DFT results

r²SCAN run on LaYAg4 (space group Cmmm) finished: volume = 22.8 Å³/atom
r²SCAN run on Sc12Co6Pt (space group No. 204) finished: volume = 18.5 Å³/atom